Computed values

an O vacancy near the interface of amorphous La2O3 on amorphous HfO2 (2.2 Å into the amorphous HfO2 from interface 2, at a site bonded to 4 Hf) was studied in HSE (remark: one site in one model; a metastable level; the glass itself may hold the carrier; the defect moves or rebonds away from this site; not converged with the cell's size; a lower structure may be missing; this method missed its lab check), where its transition level above valence band of amorphous La2O3 (+2/+1) equals 3.95 eV, its transition level below conduction band of amorphous La2O3 (+2/+1) equals 0.77 eV, its transition level above valence band of amorphous HfO2 (+2/+1) equals 4.70 eV and its transition level below conduction band of amorphous HfO2 (+2/+1) equals 0.86 eV.